DFT results

Formula  Case  Method  Remark  Harmonic free energy of adsorption at 10 Pa (200 °C) [eV]  Harmonic free energy of adsorption at 10 Pa (300 °C) [eV]  Harmonic free energy of adsorption at 10 Pa (400 °C) [eV]
Ru(CH2CHCHCH2)(PhEt) adsorbed on Ru(10-15)  PhEt: ethylbenzene  r2SCAN+rVV10//rev-vdW-DF2  the same calculation in rev-vdW-DF2 missed its lab check on binding energies  -3.84  -3.57  -3.30
RhI3 adsorbate on Rh(111)  -  optB88-vdW//rev-vdW-DF2  the same calculation in rev-vdW-DF2 missed its lab check on binding energies  -4.90  -4.61  -4.32
HF adsorbate on Mo(110)  -  rev-vdW-DF2  this method missed its lab check on binding energies  0.62  0.81  1.00
SiCl4 surface species on an MoSi2(112) slab (tetragonal, Si-terminated)  -  r2SCAN+rVV10//rev-vdW-DF2  the same calculation in rev-vdW-DF2 missed its lab check on binding energies  0.75  0.98  1.21
atomic I adsorbed on Si/Ti-terminated C54-TiSi2(131) (axes a < b < c)  -  RPBE//rev-vdW-DF2  the same calculation in rev-vdW-DF2 missed its lab check on binding energies  -1.71  -1.50  -1.30
SiH(CH3)3 adsorbate on Ir(111)  -  r2SCAN+rVV10//rev-vdW-DF2  the same calculation in rev-vdW-DF2 missed its lab check on binding energies  0.49  0.71  0.92